First-principles data

| Formula | Case | Theory | Remark | Energy of the transition state above the separated reactants [eV] | Energy barrier of the reverse surface reaction, from adsorbed products [eV] | Overall reaction barrier, maximum energy rise from any state to a subsequent state, including product desorption [eV] |
|---|---|---|---|---|---|---|
| hydroxylated (101) surface of α-cristobalite SiO2, 4.9 OH nm⁻², all single silanols | reaction Mg-O-H* + Hf(NMe2)4 → Mg-O-Hf(NMe2)3* + HNMe2 (next cycle's ligand exchange; following O-H* + MgCp2 → O-Mg(C5H5)* + CpH and then O-Mg(C5H5)* + H2O → O-Mg(OH)* + CpH; the grafted Mg is bonded to two O and one OH of the surface), cell cross-section 1.63 nm² parallel to the surface | rev-vdW-DF2//r2SCAN+rVV10 | r2SCAN+rVV10 missed its lab check on barriers; a barrierless path may exist; a lower path may exist; the reference surface relaxed to a lower form | -0.98 | 1.11 | 1.13 |